Calculated properties

gaseous NbOCl3, name: trichlorooxoniobium
functional: binary-encounter-Bethe (BEB) theory on Hartree-Fock orbitals with an ωB97M-V threshold
remark: not checked against measurements; Hartree-Fock's electronic state may differ from DFT's
σ$_{max}$ (total electron-impact ionization): 13.1 Å²
electron energy E$_{max}$ at peak ionization cross section: 79 eV

gaseous MnCpF, name: (cyclopentadienyl)fluoromanganese
functional: binary-encounter-Bethe (BEB) theory on Hartree-Fock orbitals with an ωB97M-V threshold
remark: not checked against measurements; its ionization threshold is unsure; Hartree-Fock's electronic state may differ from DFT's
σ$_{max}$ (total electron-impact ionization): 14.1 Å²
electron energy E$_{max}$ at peak ionization cross section: 84 eV

gaseous Mo(NtBu)2(NMe2), name: bis(tert-butylimido)(dimethylamido)molybdenum
functional: binary-encounter-Bethe (BEB) theory on Hartree-Fock orbitals with an ωB97M-V threshold
remark: not checked against measurements; Hartree-Fock's electronic state may differ from DFT's
σ$_{max}$ (total electron-impact ionization): 36.7 Å²
electron energy E$_{max}$ at peak ionization cross section: 76 eV

gaseous Mo(PH3), name: (phosphine)molybdenum
functional: binary-encounter-Bethe (BEB) theory on Hartree-Fock orbitals with an ωB97M-V threshold
remark: not checked against measurements; Hartree-Fock's electronic state may differ from DFT's; a species has a lower, rearranged form
σ$_{max}$ (total electron-impact ionization): 11.6 Å²
electron energy E$_{max}$ at peak ionization cross section: 56 eV

gaseous PtS, name: platinum monosulfide
functional: binary-encounter-Bethe (BEB) theory on Hartree-Fock orbitals with an ωB97M-V threshold
remark: not checked against measurements; Hartree-Fock's electronic state may differ from DFT's
σ$_{max}$ (total electron-impact ionization): 9.95 Å²
electron energy E$_{max}$ at peak ionization cross section: 68 eV

gaseous SiMe2(OH), name: hydroxodimethylsilicon
functional: binary-encounter-Bethe (BEB) theory on Hartree-Fock orbitals with an ωB97M-V threshold
remark: not checked against measurements
σ$_{max}$ (total electron-impact ionization): 10.8 Å²
electron energy E$_{max}$ at peak ionization cross section: 74 eV

gaseous WO(OH)2, name: dihydroxooxotungsten
functional: binary-encounter-Bethe (BEB) theory on Hartree-Fock orbitals with an ωB97M-V threshold
remark: not checked against measurements; Hartree-Fock's electronic state may differ from DFT's
σ$_{max}$ (total electron-impact ionization): 9.29 Å²
electron energy E$_{max}$ at peak ionization cross section: 88 eV

gaseous TaCl2, name: tantalum dichloride
functional: binary-encounter-Bethe (BEB) theory on Hartree-Fock orbitals with an ωB97M-V threshold
remark: not checked against measurements; Hartree-Fock's electronic state may differ from DFT's; a ground state's spin is unsure
σ$_{max}$ (total electron-impact ionization): 11.8 Å²
electron energy E$_{max}$ at peak ionization cross section: 65 eV

gaseous BHF2, name: difluoroborane
functional: binary-encounter-Bethe (BEB) theory on Hartree-Fock orbitals with an ωB97M-V threshold
remark: not checked against measurements
σ$_{max}$ (total electron-impact ionization): 3.69 Å²
electron energy E$_{max}$ at peak ionization cross section: 112 eV

gaseous Ti(NH2)2(NMe2)2, name: diamidobis(dimethylamido)titanium
functional: binary-encounter-Bethe (BEB) theory on Hartree-Fock orbitals with an ωB97M-V threshold
remark: not checked against measurements; Hartree-Fock's electronic state may differ from DFT's
σ$_{max}$ (total electron-impact ionization): 24.3 Å²
electron energy E$_{max}$ at peak ionization cross section: 77 eV

gaseous SnH3(NH2), name: amidotrihydridotin
functional: binary-encounter-Bethe (BEB) theory on Hartree-Fock orbitals with an ωB97M-V threshold
remark: not checked against measurements
σ$_{max}$ (total electron-impact ionization): 7.74 Å²
electron energy E$_{max}$ at peak ionization cross section: 64 eV

gaseous Hf(MeCp)2Me(OMe), name: methoxo(methyl)bis(methylcyclopentadienyl)hafnium
functional: binary-encounter-Bethe (BEB) theory on Hartree-Fock orbitals with an ωB97M-V threshold
remark: not checked against measurements; Hartree-Fock's electronic state may differ from DFT's
σ$_{max}$ (total electron-impact ionization): 37.8 Å²
electron energy E$_{max}$ at peak ionization cross section: 75 eV

gaseous NbMe4, name: tetramethylniobium
functional: binary-encounter-Bethe (BEB) theory on Hartree-Fock orbitals with an ωB97M-V threshold
remark: not checked against measurements; Hartree-Fock's electronic state may differ from DFT's
σ$_{max}$ (total electron-impact ionization): 17.6 Å²
electron energy E$_{max}$ at peak ionization cross section: 70 eV

gaseous Ti(NH2)2(NMe2), name: diamido(dimethylamido)titanium
functional: binary-encounter-Bethe (BEB) theory on Hartree-Fock orbitals with an ωB97M-V threshold
remark: not checked against measurements; Hartree-Fock's electronic state may differ from DFT's
σ$_{max}$ (total electron-impact ionization): 16.9 Å²
electron energy E$_{max}$ at peak ionization cross section: 76 eV

gaseous NiOF, name: fluorooxonickel
functional: binary-encounter-Bethe (BEB) theory on Hartree-Fock orbitals with an ωB97M-V threshold
remark: not checked against measurements; its ionization threshold is unsure; Hartree-Fock's electronic state may differ from DFT's
σ$_{max}$ (total electron-impact ionization): 4.89 Å²
electron energy E$_{max}$ at peak ionization cross section: 123 eV

gaseous CoF(CO), name: carbonylfluorocobalt
functional: binary-encounter-Bethe (BEB) theory on Hartree-Fock orbitals with an ωB97M-V threshold
remark: not checked against measurements; Hartree-Fock's electronic state may differ from DFT's
σ$_{max}$ (total electron-impact ionization): 6.22 Å²
electron energy E$_{max}$ at peak ionization cross section: 112 eV

gaseous SnH2(OH), name: dihydrido(hydroxo)tin
functional: binary-encounter-Bethe (BEB) theory on Hartree-Fock orbitals with an ωB97M-V threshold
remark: not checked against measurements
σ$_{max}$ (total electron-impact ionization): 6.44 Å²
electron energy E$_{max}$ at peak ionization cross section: 68 eV

gaseous Si(CH2tBu)(OMe)3, name: trimethoxy(neopentyl)silane
functional: binary-encounter-Bethe (BEB) theory on Hartree-Fock orbitals with an ωB97M-V threshold
remark: not checked against measurements
σ$_{max}$ (total electron-impact ionization): 27.9 Å²
electron energy E$_{max}$ at peak ionization cross section: 81 eV

gaseous La(NH2)3, name: triamidolanthanum
functional: binary-encounter-Bethe (BEB) theory on Hartree-Fock orbitals with an ωB97M-V threshold
remark: not checked against measurements; Hartree-Fock's electronic state may differ from DFT's
σ$_{max}$ (total electron-impact ionization): 13.8 Å²
electron energy E$_{max}$ at peak ionization cross section: 74 eV

gaseous Sb(iPr)Cl2, name: dichloro(isopropyl)antimony
functional: binary-encounter-Bethe (BEB) theory on Hartree-Fock orbitals with an ωB97M-V threshold
remark: not checked against measurements
σ$_{max}$ (total electron-impact ionization): 18.2 Å²
electron energy E$_{max}$ at peak ionization cross section: 70 eV

gaseous SiMeCl2, name: dichloro(methyl)silicon
functional: binary-encounter-Bethe (BEB) theory on Hartree-Fock orbitals with an ωB97M-V threshold
remark: not checked against measurements
σ$_{max}$ (total electron-impact ionization): 12.0 Å²
electron energy E$_{max}$ at peak ionization cross section: 69 eV

gaseous GaCl(NH2), name: amidochlorogallium
functional: binary-encounter-Bethe (BEB) theory on Hartree-Fock orbitals with an ωB97M-V threshold
remark: not checked against measurements
σ$_{max}$ (total electron-impact ionization): 8.62 Å²
electron energy E$_{max}$ at peak ionization cross section: 73 eV

gaseous NbH3, name: niobium trihydride
functional: binary-encounter-Bethe (BEB) theory on Hartree-Fock orbitals with an ωB97M-V threshold
remark: not checked against measurements; Hartree-Fock's electronic state may differ from DFT's; a structure keeps a stray imaginary mode
σ$_{max}$ (total electron-impact ionization): 7.34 Å²
electron energy E$_{max}$ at peak ionization cross section: 59 eV

gaseous ZrCl(NH2)2, name: diamidochlorozirconium
functional: binary-encounter-Bethe (BEB) theory on Hartree-Fock orbitals with an ωB97M-V threshold
remark: not checked against measurements; Hartree-Fock's electronic state may differ from DFT's
σ$_{max}$ (total electron-impact ionization): 13.0 Å²
electron energy E$_{max}$ at peak ionization cross section: 72 eV